{"formula": "AgRb3Si4", "sg": "Pmmn", "xc": "DFT (r2SCAN)", "calculated band gap [eV]": 1.44}
{"formula": "AlRu2Ti", "sg": "P4/mmm", "xc": "DFT (r2SCAN)", "calculated band gap [eV]": 0.00}
{"formula": "Ag3Cl6I2Th", "sg": "C2/m", "xc": "r2SCAN+rVV10", "calculated band gap [eV]": 0.00}
{"formula": "Ni3Pd2V", "sg": "Cmmm", "xc": "DFT (r2SCAN)", "calculated band gap [eV]": 0.00}
{"formula": "AgMnAsS3", "sg": "P4322", "xc": "hybrid DFT (HSE06)", "calculated band gap [eV]": 2.06}
{"formula": "Br6CoMnRb2", "sg": "P-1", "xc": "hybrid DFT (HSE06)", "calculated band gap [eV]": 3.32}
{"formula": "CsHgScSe3", "sg": "Cmcm", "xc": "hybrid DFT (HSE06)", "calculated band gap [eV]": 2.28}
{"formula": "Nd4GeO8", "sg": "Pnma", "xc": "DFT (r2SCAN)", "remark": "4f levels left out", "calculated band gap [eV]": 4.18}